| Compound | Theory | Computed smallest valence-to-conduction band separation at the same k-point [eV] | Calculated density [g cm⁻³] | E_hull (compound itself excluded from the hull) [meV/atom] | experimental value |
|---|---|---|---|---|---|
| cooperite (PtS) | HSE | 1.82 | 10.13 | -197 | band gap = 0.64 eV (tetragonal, B17, polycrystal, thermal gap, p-type), density = 10.04 g/cm³ (cooperite, tetragonal) |